wurtzite CdS (P63mc), Na on Cd's site by DD-RSH-CAM => dNN(Na–S) at q = +1 2.53 Å, Na displacement from the ideal lattice site, charge state +1 0.65 Å, dNN(Na–S) at q = -1 2.62 Å, Na displacement from the ideal lattice site, charge state -1 0.03 Å
3R-MoS2 (R3m), Na on Mo's site by r2SCAN+rVV10 (remark: this charge state isn't settled) => dNN(Na–S) at q = -1 2.57 Å, Na displacement from the ideal lattice site, charge state -1 0.03 Å